Calculated properties

Compound & Space group & Method & Result \\
\hline
monoclinic Sn2Cu2Y & C2/m & r²SCAN & mean atomic volume 20.3 Å³/atom \\
monoclinic MnCuBr3 & P21/m & r2SCAN+U+rVV10 & hole mass along the b-axis 1.7 m₀ \\
tetragonal In3Pt4Y2Si & P-4m2 & r²SCAN & spectral extent of optical hyperbolicity 0.00 eV; mean imaginary part of the interband dielectric function from 800 to 2500 nm 40 \\
triclinic Sn2FeMgO6 & P1 & r2SCAN+U & slope of Eg versus pressure 9.3 meV/GPa; calculated derivative of the band gap with respect to ln V -1.48 eV; calculated slope of the minimum direct gap vs. ln(V/V0) -1.62 eV; relative change in magnetic moment per unit volumetric strain, (dM/M)/(dV/V) 0.00; modulus of hydrostatic compression 158 GPa \\
monoclinic SnMn2CdCl8 & P2/m & r2SCAN+U+rVV10 & conduction-band effective mass 2.10 m₀ \\
NaAuP & C2/m & r²SCAN & CIELAB lightness L* 67; a* 1; color parameter b* 1; chroma C* 1 \\
rhombohedral Ni17LaCa & R3m & r²SCAN & absolute value of eQV_zz/h at the lanthanum nucleus 21.2 MHz; highest nuclear quadrupole resonance frequency of lanthanum 4.54 MHz \\
triclinic Ru2Bi4O11 & P-1 & r²SCAN & shear modulus 50.1 GPa; elastic modulus 130 GPa; Poisson's ratio 0.30; crystal density 8.56 g/cm3; modulus of hydrostatic compression 101 GPa; universal anisotropy index A^U 1.6 \\